Crystal	Space group	System	Method	Remark	Substitution energy E_sub [eV]
Ga5Al3Te3Se5	P3m1, #156	point defect Bi_Se (site 5 of 5), 1 in 15	MS0	doubtful: it includes the strain energy of another functional's geometry	2.06
Ti2Ni9Sb	P4/mmm, #123	point defect Si_Sb, 1 in 4	r2SCAN+SOC	doubtful: it includes the strain energy of another functional's geometry	-1.27